First-principles data

1. half-Heusler TiPtGe (space group F-43m), +2% uniaxial strain parallel to [001]: HSE06 hybrid DFT (remark: without LO-TO splitting) top zone-centre optical mode 252 cm⁻¹
2. Si5GeSn4 (space group R3m), at 1 GPa: r2SCAN meta-GGA (remark: without LO-TO splitting) top zone-centre optical mode 464 cm⁻¹